DFT results

Ti(110) surface (Fm$\bar{3}$m), slab thickness = 5.7 Å by MACE-MPA-0 (machine-learned potential) → surface energy γ 1.82 J/m²; vs experiment: Ti (phase not stated): mean surface energy = 1.69 J/m² (at melting point)
MnP-type PtSi(001) surface, slab thickness = 5.9 Å by PBEsol → work function 4.74 eV; vs experiment: PtSi (Pnma): work function = 4.97 eV
SnBiSbTe$_4$ (R3m), freestanding sheet, 2 layers thick by vdW-DF-cx (remark: doubtful) → VBM depth below vacuum 4.84 eV
Si$_3$GeC$_4$ (P$\bar{4}$3m) by PBEsol → mass density 3.969 g/cc, mean nearest-neighbour distance 1.901 angstrom, a-axis lattice constant 4.409 angstrom, average nearest-neighbor distance around Si (CN = 4) 1.893 angstrom, average nearest-neighbor distance around Ge (CN = 4) 1.960 angstrom
Au2CuSn3 (P-3m1), (10-10) surface, 11.1 Å film by PBEsol → surface energy γ 0.81 J/m²
zinc-blende AlN, neutral H at an interstitial site, 54-atom simulation cell, Al-rich chemical potentials by PBE (remark: doubtful: it includes the strain energy of another functional's geometry) → ΔE$_f$ 3.11 eV
NiB (Cmcm), Cu substituting for Ni, 1 in 12 by r2SCAN → average DOS within approximately ±0.4 eV of the Fermi level 0.304 states/eV per atom
MnTaO$_4$ (C2/m) by PET-OMat-S (machine-learned potential) → arithmetic mean of the Voigt and Reuss shear moduli 57.46 GPa, VRH-averaged elastic modulus E 152.5 GPa, highest zone-center phonon frequency of the computed cell 860.0 cm-1, ν$_{VRH}$ 0.327, polycrystalline longitudinal elastic wave velocity v$_l$ 5.985 km s⁻¹, polycrystalline transverse sound velocity 3.034 km s⁻¹
WC-type TaC (P-6m2), (11-20) surface, 6.0 Å film by PBE → work function 3.92 eV; vs experiment: TaC (Fm-3m): work function = 3.8 eV
LaCu$_2$Ge$_2$(100) surface (I4/mmm), slab thickness = 4.2 Å by PBE (remark: doubtful) → average DOS within approximately ±0.2 eV of the Fermi level 0.334 states/eV per atom
NiCu$_5$(001) surface (P2/m), slab thickness = 6.2 Å by PBE → work function 4.78 eV
In$_2$PAs (Cm), Sn-on-In substitution (site 6 of 6), 8.33% Sn substitution by PBE → a-axis lattice constant 22.39 angstrom, lattice parameter b 4.313 angstrom, c-axis length 7.475 angstrom, average distance from the dopant site to its 4 nearest neighbors 2.652 angstrom, relative change in volume per atom 1.181 %